{"compound": "(101̄0)-oriented omega-phase Ti surface", "system": "t_film = 9.0 Å", "method": "r2SCAN meta-GGA", "density of states within about 0.2 eV of the Fermi level [states/eV per atom]": 1.283}
{"compound": "rhombohedral Bi", "method": "r2SCAN meta-GGA", "density of states within about 0.2 eV of the Fermi level [states/eV per atom]": 0.075}
{"compound": "NbW₂", "space_group": "#65", "method": "DFT (PBE)", "density of states within about 0.2 eV of the Fermi level [states/eV per atom]": 0.454}
{"compound": "VSe₂", "space_group": "#164", "system": "nanosheet, thickness of 2 layers", "method": "PBE+D3(BJ)", "density of states within about 0.2 eV of the Fermi level [states/eV per atom]": 0.642, "spin polarisation near the Fermi level [%]": -8.06, "largest spin moment on one atom [μB]": 0.439}
{"compound": "(110)-oriented LiRh₂As surface", "space_group": "#225", "system": "t_film = 8.3 Å", "method": "DFT-LDA", "density of states within about 0.2 eV of the Fermi level [states/eV per atom]": 0.541}
{"compound": "(110)-oriented CsCl-type FeAl surface", "system": "t_film = 8.0 Å", "method": "DFT (PBEsol)", "density of states within about 0.2 eV of the Fermi level [states/eV per atom]": 0.984, "spin polarisation near the Fermi level [%]": -57.43, "largest spin moment on one atom [μB]": 1.965}
{"compound": "(0001)-oriented Cu₃Sn surface", "space_group": "#194", "system": "t_film = 6.5 Å", "method": "DFT (PBE)", "density of states within about 0.2 eV of the Fermi level [states/eV per atom]": 0.415}
{"compound": "tetragonal BaNi₂As₂", "space_group": "#139", "method": "DFT (PBE)", "density of states within about 0.2 eV of the Fermi level [states/eV per atom]": 0.777}
{"compound": "(001)-oriented fcc Cu surface", "system": "t_film = 19.6 Å", "method": "r2SCAN meta-GGA", "density of states within about 0.2 eV of the Fermi level [states/eV per atom]": 0.308}
{"compound": "IrCo2", "space_group": "P-3m1", "system": "(11-20) surface, 5.3 Å film", "method": "r2SCAN meta-GGA", "density of states within about 0.2 eV of the Fermi level [states/eV per atom]": 0.891, "spin polarisation near the Fermi level [%]": -46.24, "largest spin moment on one atom [μB]": 2.093}
{"compound": "(010)-oriented Pd₂SiGe surface", "space_group": "#26", "system": "t_film = 6.2 Å", "method": "DFT (PBE)", "density of states within about 0.2 eV of the Fermi level [states/eV per atom]": 0.466}
{"compound": "TaNbC", "space_group": "#156", "method": "r2SCAN meta-GGA", "density of states within about 0.2 eV of the Fermi level [states/eV per atom]": 0.246, "shear modulus (Hill average) [GPa]": 133.6, "Young's modulus (Hill average) [GPa]": 340.7, "elastic constant C11 [GPa]": 460.8, "elastic constant C12 [GPa]": 160.9, "elastic constant C13 [GPa]": 134.1}